Computed values

Within DFT (PBEsol), v_Zr[0] in ZrTaSi (No. 129) (24-atom cell) is found to have a density of states within about 0.4 eV of the Fermi level of 0.597 states/eV per atom.

Within r²SCAN+rVV10, Ca_In in pyrochlore indium germanate (1 in 8) (remark: doubtful: it includes the strain energy of another functional's geometry) is found to have a substitution energy of -1.65 eV.